DFT results

Compound; Symmetry; System; Theory; Remark; Result
ordered PbSnSe0.5S0.5Te; Pm, #6; -; SOGGA11; -; "maximum phonon frequency at Γ (simulation cell) 166.7 1/cm; mixing energy relative to PbSnSTe and PbSnSeTe in the P21/m structure 3.047 meV per atom"
WC-type ZrSe; P-6m2; -; PBEsol; -; maximum phonon frequency at Γ (simulation cell) 254.2 1/cm
Ta3VO10; P1, #1; -; HSE06; -; "maximum phonon frequency at Γ (simulation cell) 989.9 1/cm; mixing energy relative to Ta2O5 and V2O5 in the C2/c structure 20.01 meV per atom"
ordered Zn0.5Hg0.5O; C2/c, #15; -; r2SCAN; -; maximum phonon frequency at Γ (simulation cell) 615.4 1/cm
W3Nb2MoRu3Ni3; P-1, #2; -; r2SCAN; -; "maximum phonon frequency at Γ (simulation cell) 253.7 1/cm; mixing energy relative to WMoRuNi and WNbRuNi in the Pmmm structure -4.697 meV per atom"
CoCN2 (cobalt carbodiimide); P63/mmc, #194; -; PBEsol; doubtful: the cells may be in different spin or electronic states, so their differences needn't come from the stated change; maximum phonon frequency at Γ (simulation cell) 1938 1/cm
Sr3W2O9; R-3m, #166; -; r2SCAN; -; maximum phonon frequency at Γ (simulation cell) 902.7 1/cm
WNbRuNi; P-1, #2; -; PET-OMat-S (machine-learned potential); -; maximum phonon frequency at Γ (simulation cell) 250.8 1/cm
GaGeS; C2/m, #12; -; r2SCAN+rVV10; -; maximum phonon frequency at Γ (simulation cell) 329.7 1/cm
SrCaRuH6; F-43m, #216; -; r2SCAN; -; "maximum phonon frequency at Γ (simulation cell) 1818 1/cm; mixing energy relative to Sr2RuH6 and Ca2RuH6 in the Fm-3m structure 11.93 meV per atom"
AgCuBi; F-43m; -; MACE-MPA-0 (machine-learned potential); -; maximum phonon frequency at Γ (simulation cell) 136.3 1/cm
Ca3MgAsSe2Cl; Immm, #71; -; HSE06; -; "maximum phonon frequency at Γ (simulation cell) 236.1 1/cm; mixing energy relative to Ca4AsSe2Cl and Mg4AsSe2Cl in the I4/mmm structure 34.17 meV per atom"
Ba3SiSe4O; R3m; -; r2SCAN+D3(BJ)-ATM; -; maximum phonon frequency at Γ (simulation cell) 885.4 1/cm
RbH (rubidium hydride); P63/mmc, #194; -; PBEsol; -; maximum phonon frequency at Γ (simulation cell) 759.8 1/cm
Ca6Si2SO; C2/m, #12; -; HSE06; -; maximum phonon frequency at Γ (simulation cell) 346.7 1/cm
SnO2 (tin dioxide); Pnma, #62; -; r2SCAN; -; maximum phonon frequency at Γ (simulation cell) 651.9 1/cm
LuScSe2O6F2; Pm, #6; -; HSE06; -; maximum phonon frequency at Γ (simulation cell) 907.6 1/cm
Cs2TaOBrCl4; I4mm, #107; -; MACE-MPA-0 (machine-learned potential); -; "maximum phonon frequency at Γ (simulation cell) 901.0 1/cm; mixing energy relative to Cs2TaOCl5 and Cs2TaOBr5 in the I4mm structure -0.808 meV per atom"
SnPbGe2Si8; P1, #1; -; HSE06; -; "maximum phonon frequency at Γ (simulation cell) 511.4 1/cm; mixing energy relative to SnGeSi4 and PbGeSi4 in the Cm structure 0.389 meV per atom"
SrH2; Fm-3m; -; LDA; -; maximum phonon frequency at Γ (simulation cell) 1019 1/cm
Rb2VF4; I4/mmm, #139; +1% biaxial (001) strain at constant perpendicular cell length; PBEsol; -; "maximum phonon frequency at Γ (simulation cell) 471.7 1/cm; maximum local spin moment 2.327 μB; E_strained − E_unstrained 1.329 meV per atom; mean in-plane normal stress in the tension-positive convention 1.236 GPa"
Li3VS3Se; R3m, #160; -; r2SCAN; -; maximum phonon frequency at Γ (simulation cell) 524.2 1/cm
LaFCl2; R3m, #160; -; HSE06+D3(BJ); -; maximum phonon frequency at Γ (simulation cell) 374.8 1/cm
ordered NaMg0.5Zn0.5Sb0.5As0.5; Pmm2, #25; -; PET-OMAD-S (machine-learned potential); -; maximum phonon frequency at Γ (simulation cell) 261.3 1/cm
BaCaBeN2; Cmcm, #63; -; AM05; -; maximum phonon frequency at Γ (simulation cell) 1206 1/cm
Ca2FeO3; Immm; -; HSE06; not the ground state; "maximum phonon frequency at Γ (simulation cell) 518.7 1/cm; maximum local spin moment 3.625 μB"
Li3InAl2Se6; I-4, #82; -; HSE06; -; maximum phonon frequency at Γ (simulation cell) 401.2 1/cm
Zr2Zn; C2/m, #12; with the lattice vectors of Zr2Au; PET-OMat-S (machine-learned potential); doubtful; maximum phonon frequency at Γ (simulation cell) 185.3 1/cm
BiSBr (bismuth sulfobromide); P-1, #2; -; LDA; -; maximum phonon frequency at Γ (simulation cell) 282.9 1/cm
SrAlO3; Pm-3m, #221; -; PET-OMat-S (machine-learned potential); -; maximum phonon frequency at Γ (simulation cell) 687.6 1/cm
In2AlPTe3; Cm, #8; -; r2SCAN; -; maximum phonon frequency at Γ (simulation cell) 374.4 1/cm
ordered Cs0.5K1.5AuBi; Pm, #6; -; r2SCAN; -; maximum phonon frequency at Γ (simulation cell) 149.6 1/cm